| formula | symmetry | functional | quadrupole coupling size (Cr) [MHz] | highest NQR line (Cr) [MHz] |
|---|---|---|---|---|
| Na2InCrS4 | P2/m, monoclinic | r²SCAN | 2.50 | 1.30 |